| Crystal | Symmetry | Case | Method | Remark | Result |
|---|---|---|---|---|---|
| Mg4Al3Os(HPO4)4(PO4)4·8H2O | P1 | - | r²SCAN | the magnetic order is undecided | magnetic moment per atom 0.0 μB per atom |
| Zr5Sn3S | P63/mcm | (0001) surface | the study of adsorption in HSE06+D4 (starting from r2SCAN's structures) | - | H adsorption energy (HSE06+D4) -0.99 eV |